We ran HSE06 on a defect pair of As on the Si site and interstitial C (As_Si–C_i) in 4H-SiC (4H polytype, charge 0, spin 1/2, on the hexagonal site of Si, about Cs symmetry, nucleus: C with 3 Si at 1.87 to 1.90 Å and 1 As at 1.90 Å, 3.0 Å from the atom with the most spin, mean of 2 alike) and found that its isotropic ¹³C hyperfine coupling constant is 25.2 MHz, its anisotropic ¹³C HFC A_aniso (A∥ = A_iso + 2A_aniso) is 2.94 MHz, its spin density integrated over the atom's Voronoi cell is 0.028 electrons, its net s-electron spin within the atom's projector augmented-wave sphere is 0.004 electrons and its l = 1 component of the spin population in the atom's PAW sphere is 0.014 electrons.
When a Cl atom (in Cl3Si; bonded to Si; Cl-Si 1.98 Å; one of 2 alike) of reacted SiCl4 (split into Cl3Si (on F) and Cl (on Al)) on AlN(0001) with 3/4 ML of F (1 ML = one per top-layer Al atom) (θ = 1.00 nm⁻²) is calculated with r²SCAN ΔSCF on r²SCAN+rVV10 geometries (remark: its lab check passed, but had no case like this; the slab has an unscreened polarization field; the slab's own field lowers the top's lines by roughly 0.55 eV against the substrate's; other products may be lower), the Cl 2p3/2 binding energy (referenced to the vacuum level of the adsorbate-free surface, calibrated to one measured line) is 206.83 eV.
We ran r²SCAN on r²SCAN+rVV10 geometries on 2H-MoTe2 (P63/mmc) with P on 2.08% of the Te sites (5.4×10²⁰ cm⁻³) (bulk layered crystal, periodic array of neutral dopants, at the undoped r2SCAN+rVV10 lattice, no spin-orbit coupling) (remark: not checked against measurements; its carriers are neither clearly free nor bound) and found that its doping-induced conduction band edge shift (aligned at the host cores) is 0.034 eV, its unfolded spectral weight of the conduction band minimum is 95 %, its fraction of the conduction band edge state on phosphorus is 0.3 % and its difference in conduction band edge energy between spin channels (minority minus majority) is 0.018 eV.
When the reaction BC* → B* + C* on Si-terminated NiSi2(111) is calculated with optB88-vdW//rev-vdW-DF2 (remark: not checked against measurements), the ΔE_r (each adsorbed species calculated separately) is 1.48 eV.